{"compound": "Be3Zn3SeTe5", "space_group": "P3m1, #156", "system": "I on the Te site (I_{Te}) (site 5 of 5), 1 out of 15", "method": "HSE06", "remark": "doubtful: it includes the strain energy of another functional's geometry", "substitution energy E_sub [eV]": 1.96}
{"compound": "TlPbBr3", "space_group": "Cmcm, #63", "system": "Cl on the Br site (Cl_{Br}) (2-fold site), 1 out of 18", "method": "PBEsol", "substitution energy E_sub [eV]": -0.17}